DFT results

* ilmenite-type cadmium metastannate, under uniaxial strain of -1.5% in the [11-20] direction: GGA-PBEsol strain energy 1.499 meV atom⁻¹, axial stress under uniaxial loading (tensile positive) -2.412 GPa